With r2SCAN+rVV10, we obtain for a shorted PbTiO3-based FeCAP (P4mm phase, (001) orientation) with Pt(001) electrodes (25 cation planes thick, ending in TiO2, fcc Pt strained to fit the film, abrupt single-domain model) (remark: not checked against measurements) an out-of-plane polarization ratio P_mid-film/P_bulk of 97 %.